DFT results

clean (100) surface of TiN, RuO4 adsorbed on a full inhibitor layer of CF3COOH (bound by CF3COOH → C2O2F3* + ½ H2; 5.6 per nm²), less one molecule per cell,, surface cell area 1.78 nm², p = 10 Pa
functional: transition-state theory on optB88-vdW//r2SCAN+rVV10
remark: not checked against measurements; with estimated vibrations
lg θ_eq for molecular adsorption at 250 °C, with no reactions considered: 0.0

OH-terminated a-WO3 (4.1 OH/nm²) as a model for tungsten native oxide, tricarbonyl(trimethylenemethane)ruthenium adsorbed on a full inhibitor layer of butylphosphonic acid (bound by BuPO3H2 + OH* → PC4H10O3* + H2O; 1.4 per nm²), less one molecule per cell,, surface cell area 1.46 nm², p = 10 Pa
functional: transition-state theory on optB88-vdW//r2SCAN+rVV10
remark: not checked against measurements; one patch of a glass that a learned potential made; with estimated vibrations
lg θ_eq for molecular adsorption at 250 °C, with no reactions considered: -5.7

a-Al2O3 slab with 7.2 surface OH per nm², MoCl5 adsorbed on a full inhibitor layer of isopropanol (bound by iPrOH + OH* → C3H7O* + H2O; 3.6 per nm²), less one molecule per cell,, surface cell area 1.11 nm², p = 10 Pa
functional: transition-state theory on optB88-vdW//r2SCAN+rVV10
remark: not checked against measurements; one patch of a glass that a learned potential made; the slab has a lower form; with estimated vibrations
lg θ_eq for molecular adsorption at 400 °C, with no reactions considered: -7.7

a-Ta2O5 slab with 4.7 surface OH per nm², tetrakis(dimethylamido)hafnium adsorbed on a full inhibitor layer of butylphosphonic acid (bound by BuPO3H2 + OH* → PC4H10O3* + H2O; 4.7 per nm²), surface cell area 1.27 nm², p = 10 Pa
functional: transition-state theory on r2SCAN+rVV10
remark: not checked against measurements; one patch of a glass that a learned potential made; the slab has a lower form; with estimated vibrations
lg θ_eq for molecular adsorption at 250 °C, with no reactions considered: -9.1